First-principles data

Al2Hf3O12Sr3 (R3), neutral oxygen vacancy (VO) (site 1 of 4), 40-atom supercell by GW (G0W0 from HSE06) → calculated energy separation between the highest filled and lowest empty states 3.889 eV
tetragonal AgInS2, titanium at the indium position (TiIn), 1-in-10 replacement by HSE06 → calculated energy separation between the highest filled and lowest empty states 1.218 eV, net spin magnetic moment per cell 1 μ_B, max. atomic spin moment ms 0.851 μ_B
Al6Ge5 (R-3c), Bi substituting for Al, 2.78% Bi by LDA → calculated energy separation between the highest filled and lowest empty states 0.000 eV
YScO3 (R-3), neutral F interstitial, 40-atom cell by LC-ωPBE → calculated energy separation between the highest filled and lowest empty states 8.486 eV, net spin magnetic moment per cell 1 μ_B, max. atomic spin moment ms 0.804 μ_B
Li4MoO5 (P-1), bromine at the oxygen position (BrO) (site 2 of 5), 1-in-20 replacement by DD-PBE0 → calculated energy separation between the highest filled and lowest empty states 3.010 eV, net spin magnetic moment per cell 1 μ_B
CaPPt (Pmc2_1) by HSE06 → calculated energy separation between the highest filled and lowest empty states 0.184 eV
Ba3CaSe4 (Cmmm), Sb substituting for Se (next to 5 Ba and 1 Ca), 1 in 16 by PBEsol0 → calculated energy separation between the highest filled and lowest empty states 1.252 eV, net spin magnetic moment per cell 1 μ_B, max. atomic spin moment ms 0.534 μ_B
ramsdellite O2Ti (Pnma), sodium at the titanium position (NaTi), 1-in-8 replacement by PBEsol → calculated energy separation between the highest filled and lowest empty states 0.331 eV
Ge3Si6Sn (I-4m2), neutral germanium self-interstitial (Ge_i), 30-atom supercell by PBEsol → calculated energy separation between the highest filled and lowest empty states 0.000 eV
AgCa2O8Rh3 (R3m), neutral calcium vacancy (VCa) (6-fold site), 56-atom supercell by r²SCAN+D3(BJ)-ATM → calculated energy separation between the highest filled and lowest empty states 0.027 eV
wolframite-type InVO4 (P2/c), P substituting for O (2-fold site), 12.5% P by HSE06 → calculated energy separation between the highest filled and lowest empty states 1.360 eV, net spin magnetic moment per cell 1 μ_B, max. atomic spin moment ms 1.007 μ_B
orthorhombic-II HfO2, rhenium at the hafnium position (ReHf), 1-in-8 replacement by PBEsol → calculated energy separation between the highest filled and lowest empty states 0.501 eV
Ge3N8Si2Sn (C2/m), neutral germanium vacancy (VGe) (6-fold site), 28-atom supercell by HISS → calculated energy separation between the highest filled and lowest empty states 0.110 eV, net spin magnetic moment per cell 4 μ_B, max. atomic spin moment ms 0.593 μ_B
LaTaN2O (Pmc21), C substituting for N (4-fold site), 1 in 16 by HSEsol → calculated energy separation between the highest filled and lowest empty states 0.926 eV, net spin magnetic moment per cell 1 μ_B, max. atomic spin moment ms 0.465 μ_B
As3B4Ga2Sb3 (P3m1), neutral arsenic vacancy (VAs) (next to 1 B), 36-atom supercell by PBEsol+SOC → calculated energy separation between the highest filled and lowest empty states 0.000 eV
Li2Na2NpO5 (Cm) by LDA+U → calculated energy separation between the highest filled and lowest empty states 2.667 eV
Hg3SeTe2 (Imm2), P substituting for Te, 1 in 10 by HSE06 → calculated energy separation between the highest filled and lowest empty states 0.000 eV
Cd2Mg3Se8Zn3 (Pm), gallium at the zinc position (GaZn) (site 2 of 3), 1-in-6 replacement by HSE12s → calculated energy separation between the highest filled and lowest empty states 0.000 eV
V5O12 (P1), Ti substituting for V (site 5 of 5), 10% Ti by HSEsol → calculated energy separation between the highest filled and lowest empty states 1.912 eV, net spin magnetic moment per cell 1 μ_B, max. atomic spin moment ms 0.952 μ_B
perovskite O3TiY (Pnma) by PBE0-1/3 → calculated energy separation between the highest filled and lowest empty states 4.114 eV
AlAs3In2 (P6_3mc), tin at the indium position (SnIn) (site 1 of 2), 1-in-16 replacement by LDA → calculated energy separation between the highest filled and lowest empty states 0.000 eV
Al3In3P2Sb4 (P1), neutral antimony vacancy (VSb) (site 3 of 4), 24-atom supercell by HSE06 → calculated energy separation between the highest filled and lowest empty states 0.000 eV
F7Na2NiV (Imma) by HSE06 (remark: not the ground state) → calculated energy separation between the highest filled and lowest empty states 3.459 eV, max. atomic spin moment ms 1.794 μ_B
SnGe2N4 (Fd-3m), neutral Ge vacancy, 28-atom cell by HSE06 → calculated energy separation between the highest filled and lowest empty states 0.000 eV, net spin magnetic moment per cell 4 μ_B, max. atomic spin moment ms 0.653 μ_B
Ba2MgMoO6 (Fm-3m), chlorine at the oxygen position (ClO), 1-in-24 replacement by B3LYP → calculated energy separation between the highest filled and lowest empty states 0.000 eV
Cu4Zn2Sn2CSe7 (P1), close pair by WC → calculated energy separation between the highest filled and lowest empty states 0.000 eV
alpha-PbO2 (Pbcn), Sb substituting for Pb, 1 in 8 by LDA → calculated energy separation between the highest filled and lowest empty states 0.000 eV
AlIrRuZr (F-43m), neutral zirconium-on-ruthenium antisite (ZrRu), 32-atom supercell by HSE06 (remark: doubtful: the moment doesn't fit the electron count, so bands are partly filled on this k-mesh) → calculated energy separation between the highest filled and lowest empty states 0.000 eV, net spin magnetic moment per cell 2.75 μ_B, max. atomic spin moment ms 1.065 μ_B
CrCu2GaO4 (C2/m), nickel at the copper position (NiCu), 1-in-8 replacement by PBEsol → calculated energy separation between the highest filled and lowest empty states 0.000 eV
Cd8Se5Te3 (Pm) by vdW-DF3-opt2 → calculated energy separation between the highest filled and lowest empty states 0.122 eV
akimotoite (MgO3Si), rhenium at the silicon position (ReSi), 1-in-8 replacement by PBEsol → calculated energy separation between the highest filled and lowest empty states 1.196 eV
beta-O5V2 (P2_1/m), selenium at the vanadium position (Se_V) (4-fold site), 1-in-8 replacement by DD-r²SCANH → calculated energy separation between the highest filled and lowest empty states 1.602 eV, net spin magnetic moment per cell 1 μ_B, max. atomic spin moment ms 0.138 μ_B